Li₂Sb (P31c, trigonal), Cd_Li (13-fold site), 1 in 36 by r2SCAN+D3(BJ) => substitution energy E_sub 0.9 eV